Computed values

Task: estimate the r²SCAN result for an In atom (bonded to 5 O; 3.83 Å from the defect) at interstitial H (charge -1; as H on metal; nearest metals In at 1.8 Å, In at 2.0 Å, In at 2.5 Å, In at 3.3 Å and In at 3.7 Å) in amorphous In2O3 (remark: not checked against measurements; a learned potential made the glass; usually not the lowest form at this charge; without the cell's charged background, about 0.2 eV higher per unit of positive charge; with the core hole its sign may differ).
Answer: initial-state ΔBE(In 1s) vs. the In mean in the defect-free film 0.23 eV and initial-state indium 1s core-electron binding energy minus that of the same atom without the defect -0.06 eV

Task: estimate the r²SCAN result for an In atom (bonded to 4 O; to 5 O without the defect; 2.88 Å from the defect) at interstitial H (charge -1; as a hydroxyl; nearest metals Zn at 2.4 Å, Zn at 2.5 Å, In at 2.5 Å, In at 2.9 Å and In at 3.3 Å) in amorphous In-Ga-Zn oxide (In:Ga:Zn = 5:1:3) (remark: not checked against measurements; a learned potential made the glass; it may ionize in a larger cell; metals trap two of the electrons, and in HSE06 such forms are almost never as stable as charge +1; includes a lasting rearrangement of the glass; without the cell's charged background, about 0.2 eV higher per unit of positive charge; with the core hole its sign may differ).
Answer: initial-state ΔBE(In 1s) vs. the In mean in the defect-free film 0.05 eV and initial-state indium 1s core-electron binding energy minus that of the same atom without the defect -0.34 eV

Task: estimate the r²SCAN result for an In atom (bonded to 6 O; to 5 O without the defect; 2.48 Å from the defect) at interstitial H (charge -1; as a hydroxyl; nearest metals Zn at 2.3 Å, In at 2.5 Å, In at 2.6 Å, In at 2.7 Å and In at 2.9 Å) in amorphous phase of InGaZnO₄ (270 K/ps quench) (remark: not checked against measurements; a learned potential made the glass; metals trap two of the electrons, and in HSE06 such forms are almost never as stable as charge +1; without the cell's charged background, about 0.2 eV higher per unit of positive charge; with the core hole its sign may differ).
Answer: initial-state ΔBE(In 1s) vs. the In mean in the defect-free film 0.15 eV and initial-state indium 1s core-electron binding energy minus that of the same atom without the defect -0.39 eV

Q: What does r²SCAN give for an In atom (bonded to 5 O and 1 H; to 6 O without the defect; 2.09 Å from the defect) at an O vacancy holding two H (charge +2; as one H on metal and a hydroxyl; the missing O was bonded to 3 In; nearest metals In at 2.0 Å, In at 2.3 Å, In at 2.6 Å, In at 2.9 Å and In at 3.3 Å) in a-In–Ga–Zn–O with cation ratio In:Ga:Zn = 5:1:6 (remark: not checked against measurements; a learned potential made the glass; without the cell's charged background, about 0.2 eV higher per unit of positive charge; with the core hole its sign may differ)?
A: The initial-state ΔBE(In 1s) vs. the In mean in the defect-free film is 0.19 eV and the initial-state indium 1s core-electron binding energy minus that of the same atom without the defect is 0.48 eV.

Q: What does r²SCAN give for an In atom (bonded to 5 O; 2.51 Å from the defect) at interstitial H (charge -1; as a hydroxyl; nearest metals In at 2.5 Å, In at 2.7 Å, Zn at 2.8 Å, Zn at 2.8 Å and In at 2.9 Å) in a-In–Ga–Zn–O with cation ratio In:Ga:Zn = 2:1:1 (remark: not checked against measurements; a learned potential made the glass; the structure isn't a minimum in HSE06; metals trap two of the electrons, and in HSE06 such forms are almost never as stable as charge +1; includes a lasting rearrangement of the glass; without the cell's charged background, about 0.2 eV higher per unit of positive charge; with the core hole its sign may differ)?
A: The initial-state ΔBE(In 1s) vs. the In mean in the defect-free film is 0.22 eV and the initial-state indium 1s core-electron binding energy minus that of the same atom without the defect is 0.33 eV.

Q: What does r²SCAN give for an In atom (bonded to 5 O; to 6 O without the defect; 2.38 Å from the defect) at an O vacancy holding one H (charge +1; as H on metal; the missing O was bonded to 3 In and 1 Ga; nearest metals Ga at 1.8 Å, In at 2.3 Å, In at 2.4 Å, In at 2.8 Å and In at 3.7 Å) in indium gallium oxide (amorphous, 3 In per 1 Ga) (remark: not checked against measurements; a learned potential made the glass; without the cell's charged background, about 0.2 eV higher per unit of positive charge; with the core hole its sign may differ)?
A: The initial-state ΔBE(In 1s) vs. the In mean in the defect-free film is 0.35 eV and the initial-state indium 1s core-electron binding energy minus that of the same atom without the defect is 0.29 eV.

Q: What does r²SCAN give for an In atom (neighbours O at 2.06, 2.07, 2.10 and 2.15 Å; H at 1.87 Å; nearest metal In at 3.32 Å; 1.87 Å from the defect) at an O vacancy holding one H (charge -1; as H on metal; the missing O was bonded to 3 In and 1 Ga; nearest metals Ga at 1.6 Å, In at 1.7 Å, In at 2.3 Å, In at 2.5 Å and Ga at 3.7 Å) in amorphous In-Ga-Zn oxide (In:Ga:Zn = 3:2:1) (remark: not checked against measurements; a learned potential made the glass; it may ionize in a larger cell; metals trap two of the electrons, and in HSE06 such forms are almost never as stable as charge +1; without the cell's charged background, about 0.2 eV higher per unit of positive charge; with the core hole its sign may differ)?
A: The initial-state ΔBE(In 1s) vs. the In mean in the defect-free film is 0.06 eV and the initial-state indium 1s core-electron binding energy minus that of the same atom without the defect is -0.28 eV.

Task: estimate the r²SCAN result for an In atom (bonded to 5 O; 3.50 Å from the defect) at interstitial H (charge +1; as a hydroxyl; nearest metals In at 2.7 Å, Ga at 2.7 Å, In at 2.7 Å, Ga at 2.8 Å and In at 2.9 Å) in indium gallium oxide (amorphous, 1 In per 1 Ga) (remark: not checked against measurements; a learned potential made the glass; includes a lasting rearrangement of the glass; without the cell's charged background, about 0.2 eV higher per unit of positive charge; with the core hole its sign may differ).
Answer: initial-state ΔBE(In 1s) vs. the In mean in the defect-free film 0.04 eV and initial-state indium 1s core-electron binding energy minus that of the same atom without the defect 0.10 eV